First-principles data

* AuS<sub>2</sub>I in C222<sub>1</sub>, #20: rev-vdW-DF2 lowest optical phonon at the zone centre (negative if imaginary) 21.86 cm⁻¹
* In<sub>3</sub>Ga<sub>2</sub>AsSb<sub>4</sub> in R3m, #160: r²SCAN+rVV10 formation energy -0.21 eV per atom
* CsClF2 in R-3m: r²SCANh calculated smallest direct gap 5.258 eV
* HfSn<sub>3</sub>SSe<sub>7</sub> in P3m1, #156: HSE06+D3(BJ) volume 24.1 Å³ per atom
* In<sub>3</sub>Au<sub>6</sub>Bi<sub>2</sub>Sb in P1, #1: r²SCAN volume 22.8 Å³ per atom
* W<sub>3</sub>VSi<sub>2</sub>C<sub>6</sub> in P3m1, #156, external pressure of 2.5 GPa: PBEsol density of states within about 0.4 eV of the Fermi level 0.490 states/eV per atom
* cubic CeO<sub>2</sub>, +2% biaxial strain in (001), no Poisson relaxation: DD-r²SCANH calculated band gap 3.05 eV; vs experimental value: unstrained CeO2 (Fm-3m): band gap 3.19 eV
* Ca<sub>3</sub>ZnO in Pm-3m, #221: rMS-RPBEl density of states within about 0.2 eV of the Fermi level 0.547 states/eV per atom